{"compound": "Eu2H6Ru", "space_group": "No. 225", "system": "(110) surface, thickness t = 10.4 Å", "method": "DFT (PBEsol)", "net magnetic moment [μB/atom]": 1.56}
{"compound": "Co3Mn", "space_group": "No. 166", "system": "(0001) surface, thickness t = 3.9 Å", "method": "HSE06 hybrid DFT", "net magnetic moment [μB/atom]": 2.49}
{"compound": "Ru2Si2Yb", "system": "(100) slab, t ≈ 8 Å, outermost Ru atoms replaced with Fe", "method": "HSE06 hybrid DFT", "net magnetic moment [μB/atom]": 0.53}
{"compound": "Nb3ReSe8", "space_group": "No. 8", "system": "2D sheet, 2-layer", "method": "DFT (PBEsol)", "net magnetic moment [μB/atom]": 0.00}
{"compound": "CoF6Sn", "space_group": "No. 148", "method": "HSE06 hybrid DFT", "net magnetic moment [μB/atom]": 0.38}
{"compound": "LaPrSc2Pt4Ge4", "space_group": "C2/m", "method": "SOGGA11", "net magnetic moment [μB/atom]": 0.17}
{"compound": "Fe4Pd2Pt3", "space_group": "No. 12", "method": "r2SCAN+rVV10", "net magnetic moment [μB/atom]": 1.62}
{"compound": "NpTe", "space_group": "Pm-3m", "system": "(110) surface, 15.7 Å film", "method": "MVS", "net magnetic moment [μB/atom]": 2.37}
{"compound": "Co3Pt5", "space_group": "No. 123", "system": "(110) surface, thickness t = 3.8 Å", "method": "HSEsol", "remark": "doubtful: the cells may be in different spin or electronic states, so their differences needn't come from the stated change", "net magnetic moment [μB/atom]": 1.15}
{"compound": "FePt6V2", "space_group": "No. 189", "system": "(10-10) surface, thickness t = 19.1 Å", "method": "DFT (PBEsol)", "remark": "not the ground state; doubtful: the cells may be in different spin or electronic states, so their differences needn't come from the stated change", "net magnetic moment [μB/atom]": 0.31}
{"compound": "Au4ScV", "space_group": "No. 123", "system": "(110) surface, thickness t = 9.7 Å", "method": "DFT (PBEsol)", "net magnetic moment [μB/atom]": 0.31}
{"compound": "Ge3Mn2Si", "space_group": "No. 38", "method": "DFT (PBEsol)", "remark": "not the ground state", "net magnetic moment [μB/atom]": 0.32}
{"compound": "RuNi", "space_group": "P3m1", "system": "(11-20) surface, 5.2 Å film", "method": "HSE06 hybrid DFT", "net magnetic moment [μB/atom]": 1.18}
{"compound": "Fe5Si", "space_group": "No. 65", "system": "(010) surface, thickness t = 11.8 Å", "method": "HSE06 hybrid DFT", "net magnetic moment [μB/atom]": 2.24}
{"compound": "Ni3Rh", "space_group": "No. 59", "method": "r2SCAN meta-GGA", "net magnetic moment [μB/atom]": 0.87}
{"compound": "MoO4Zr", "space_group": "No. 141", "system": "(110) surface, thickness t = 5.3 Å", "method": "HISS", "net magnetic moment [μB/atom]": 0.33}
{"compound": "BaCoO3", "space_group": "No. 63", "system": "(100) surface, thickness t = 11.4 Å", "method": "r2SCAN meta-GGA", "net magnetic moment [μB/atom]": 0.60}
{"compound": "AlCoMn2", "space_group": "No. 99", "system": "(110) surface, thickness t = 6.0 Å", "method": "BEEF-vdW", "net magnetic moment [μB/atom]": 1.97}
{"compound": "Co4NiPt5", "space_group": "No. 123", "system": "(110) surface, thickness t = 7.5 Å", "method": "GAM", "net magnetic moment [μB/atom]": 1.14}
{"compound": "Ti3Zn2O", "system": "(001) film, about 8 Å thick (on the ordered crystal's own axes), with Hf for the outermost Ti", "method": "r2SCAN meta-GGA", "net magnetic moment [μB/atom]": 0.16}
{"compound": "Fe3MgO5", "space_group": "No. 63", "method": "r2SCAN meta-GGA", "remark": "not the ground state", "net magnetic moment [μB/atom]": 1.56}
{"compound": "ScCoH3", "space_group": "Cmcm", "system": "(100) surface, 3.4 Å film", "method": "r2SCAN meta-GGA", "net magnetic moment [μB/atom]": 0.20}
{"compound": "Ni8Te", "space_group": "I4/mmm", "method": "DFT-LDA", "net magnetic moment [μB/atom]": 0.14}
{"compound": "Mn2Rh3Si", "space_group": "No. 65", "method": "r2SCAN+SOC", "net magnetic moment [μB/atom]": 1.54}